Calculated properties

- Bi2In4S9 (space group P-3c1): r2SCAN temperature derivative of thermal pressure in the a direction at 300 K 2.2 MPa/K, compressive thermal stress along b per unit temperature rise in a fixed cell at 300 K 2.2 MPa/K, temperature derivative of thermal pressure in the c direction at 300 K 2.3 MPa/K
- ferroelectric LiTaO3 (space group R3c): r2SCAN temperature derivative of thermal pressure in the a direction at 300 K 4.6 MPa/K, compressive thermal stress along b per unit temperature rise in a fixed cell at 300 K 4.6 MPa/K, temperature derivative of thermal pressure in the c direction at 300 K 3.2 MPa/K
- Ba2MoO5 (space group Pna21): r2SCAN temperature derivative of thermal pressure in the a direction at 300 K 2.9 MPa/K, compressive thermal stress along b per unit temperature rise in a fixed cell at 300 K 3.2 MPa/K, temperature derivative of thermal pressure in the c direction at 300 K 2.7 MPa/K
- Ti2InN (space group P63/mmc): r2SCAN temperature derivative of thermal pressure in the a direction at 300 K 4.1 MPa/K, compressive thermal stress along b per unit temperature rise in a fixed cell at 300 K 4.1 MPa/K, temperature derivative of thermal pressure in the c direction at 300 K 3.4 MPa/K
- Ba2MnZn2As2O2 (space group I4/mmm): r2SCAN temperature derivative of thermal pressure in the a direction at 300 K 3.5 MPa/K, compressive thermal stress along b per unit temperature rise in a fixed cell at 300 K 3.5 MPa/K, temperature derivative of thermal pressure in the c direction at 300 K 2.6 MPa/K
- Ba3SiO5 (space group I4/mcm): r2SCAN temperature derivative of thermal pressure in the a direction at 300 K 4.6 MPa/K, compressive thermal stress along b per unit temperature rise in a fixed cell at 300 K 4.6 MPa/K, temperature derivative of thermal pressure in the c direction at 300 K 3.7 MPa/K
- stannite-type CZTS: r2SCAN temperature derivative of thermal pressure in the a direction at 300 K 2.2 MPa/K, compressive thermal stress along b per unit temperature rise in a fixed cell at 300 K 2.2 MPa/K, temperature derivative of thermal pressure in the c direction at 300 K 2.2 MPa/K
- MgMnGe (space group P4/nmm): r2SCAN temperature derivative of thermal pressure in the a direction at 300 K 3.1 MPa/K, compressive thermal stress along b per unit temperature rise in a fixed cell at 300 K 3.1 MPa/K, temperature derivative of thermal pressure in the c direction at 300 K 3.5 MPa/K
- Hf3Ni2Si3 (space group Cmcm): r2SCAN temperature derivative of thermal pressure in the a direction at 300 K 4.5 MPa/K, compressive thermal stress along b per unit temperature rise in a fixed cell at 300 K 3.2 MPa/K, temperature derivative of thermal pressure in the c direction at 300 K 5.0 MPa/K
- CdI2-type rhodium ditelluride: r²SCAN+rVV10 temperature derivative of thermal pressure in the a direction at 300 K 2.1 MPa/K, compressive thermal stress along b per unit temperature rise in a fixed cell at 300 K 2.1 MPa/K, temperature derivative of thermal pressure in the c direction at 300 K 1.9 MPa/K
- Cr5B3 (space group I4/mcm): r2SCAN temperature derivative of thermal pressure in the a direction at 300 K 5.0 MPa/K, compressive thermal stress along b per unit temperature rise in a fixed cell at 300 K 5.0 MPa/K, temperature derivative of thermal pressure in the c direction at 300 K 6.2 MPa/K
- zincite (zinc oxide): r2SCAN temperature derivative of thermal pressure in the a direction at 300 K 1.7 MPa/K, compressive thermal stress along b per unit temperature rise in a fixed cell at 300 K 1.7 MPa/K, temperature derivative of thermal pressure in the c direction at 300 K 1.6 MPa/K
- LaCrOS2 (space group Pnma): r2SCAN temperature derivative of thermal pressure in the a direction at 300 K 2.9 MPa/K, compressive thermal stress along b per unit temperature rise in a fixed cell at 300 K 2.8 MPa/K, temperature derivative of thermal pressure in the c direction at 300 K 2.7 MPa/K
- Cu2HgSiS4 (space group I-42m): r2SCAN temperature derivative of thermal pressure in the a direction at 300 K 2.5 MPa/K, compressive thermal stress along b per unit temperature rise in a fixed cell at 300 K 2.5 MPa/K, temperature derivative of thermal pressure in the c direction at 300 K 2.3 MPa/K
- GaF3 (space group R-3c): r2SCAN temperature derivative of thermal pressure in the a direction at 300 K 1.9 MPa/K, compressive thermal stress along b per unit temperature rise in a fixed cell at 300 K 1.9 MPa/K, temperature derivative of thermal pressure in the c direction at 300 K 2.3 MPa/K
- Y2Mo2O7 (space group I41/a): r²SCAN+U temperature derivative of thermal pressure in the a direction at 300 K 5.3 MPa/K, compressive thermal stress along b per unit temperature rise in a fixed cell at 300 K 5.3 MPa/K, temperature derivative of thermal pressure in the c direction at 300 K 5.8 MPa/K